When a ScW<sub>2</sub>Re<sub>2</sub>C<sub>4</sub>(0001) slab [P6<sub>3</sub>mc, No. 186] is calculated with DFT (r2SCAN), the γ<sub>surf</sub> is 3.2 J/m².

When a CdPo(010) slab [Pnnm, No. 58] is calculated with DFT (PBEsol), the γ<sub>surf</sub> is 0.1 J/m².

When a LiCoNi<sub>4</sub>Ga<sub>2</sub>(11-20) slab [R-3m, No. 166] is calculated with DFT (PBEsol), the γ<sub>surf</sub> is 1.7 J/m².

We ran DFT (r2SCAN) on a CuCoSe<sub>2</sub>(110) slab [P-42m, No. 111] and found that its γ<sub>surf</sub> is 0.6 J/m².

We ran r2SCAN+rVV10 on the (001) surface of NiFe2V4B7N7Br6Cl8 [P1] and found that its γ<sub>surf</sub> is 0.1 J/m².

We ran DFT (r2SCAN) on a Li<sub>5</sub>VP<sub>3</sub>(051) slab [Imm2, No. 44] (remark: may be polar) and found that its γ<sub>surf</sub> is 0.7 J/m².

When a Cr<sub>3</sub>Co<sub>2</sub>SiC(110) slab [Fd-3m, No. 227] is calculated with DFT (PBEsol), the γ<sub>surf</sub> is 3.1 J/m².

We ran DFT (r2SCAN) on a TiAlSi<sub>2</sub>C<sub>3</sub>N(0001) slab [P3m1, No. 156] (remark: may be polar) and found that its γ<sub>surf</sub> is 3.4 J/m².

We ran DFT (r2SCAN) on a rutile-type SiO<sub>2</sub>(210) slab and found that its γ<sub>surf</sub> is 1.7 J/m². In experiments on SiO2 (amorphous), the mean surface energy is 0.27 J/m² (surface enthalpy).

We ran r2SCAN+rVV10 on a CsZr<sub>3</sub>F<sub>13</sub>(10-10) slab [P6<sub>3</sub>mc, No. 186] and found that its γ<sub>surf</sub> is 0.5 J/m².

We ran DFT (r2SCAN) on a Cr<sub>2</sub>GeN(111) slab [Cmcm, No. 63] and found that its γ<sub>surf</sub> is 1.2 J/m².

When a Ti<sub>3</sub>W<sub>5</sub>Co<sub>2</sub>(103) slab [P4/mmm, No. 123] is calculated with DFT (r2SCAN), the γ<sub>surf</sub> is 3.1 J/m².

When a Cs<sub>3</sub>Ba<sub>2</sub>SrBi<sub>3</sub>(120) slab [Amm2, No. 38] is calculated with r2SCAN+rVV10 (remark: may be polar), the γ<sub>surf</sub> is 0.4 J/m².

When the (011) surface of BaB3C2N [Pmma] is calculated with DFT (r2SCAN), the γ<sub>surf</sub> is 0.8 J/m².

We ran DFT (r2SCAN) on a KGaO<sub>2</sub>(102) slab [I-42d, No. 122] (remark: perhaps lowered by a distortion) and found that its γ<sub>surf</sub> is 1.1 J/m².

We ran DFT (r2SCAN) on a Mn<sub>2</sub>Fe<sub>3</sub>Ge(10-10) slab [P6<sub>3</sub>/mmc, No. 194] and found that its γ<sub>surf</sub> is 1.7 J/m².

When a MgSiF<sub>6</sub>(01-12) slab [R-3, No. 148] is calculated with r2SCAN+rVV10, the γ<sub>surf</sub> is 0.6 J/m².

We ran DFT (r2SCAN) on a Na<sub>3</sub>PbTi<sub>2</sub>(CN<sub>2</sub>)<sub>6</sub>(10-10) slab [P-31m, No. 162] and found that its γ<sub>surf</sub> is 0.4 J/m².

We ran DFT (r2SCAN) on a Mn<sub>2</sub>ZnGa(213) slab [I4/mmm, No. 139] and found that its γ<sub>surf</sub> is 1.5 J/m².

When an YNb<sub>2</sub>O<sub>6</sub>(201) slab [Pnma, No. 62] is calculated with DFT (r2SCAN), the γ<sub>surf</sub> is 1.0 J/m².

We ran DFT (r2SCAN) on the (015) surface of MoC [Amm2] and found that its γ<sub>surf</sub> is 3.5 J/m².

When the (010) surface of Pt5Cd4In8 [Amm2] is calculated with DFT (r2SCAN), the γ<sub>surf</sub> is 0.7 J/m².

When a Hf<sub>2</sub>Ni<sub>9</sub>Ge(001) slab [P4/mmm, No. 123] (no spin) is calculated with DFT (r2SCAN), the γ<sub>surf</sub> is 2.3 J/m².

When a KNbMoO<sub>6</sub>(110) slab [P4bm, No. 100] is calculated with DFT (PBEsol), the γ<sub>surf</sub> is 0.6 J/m².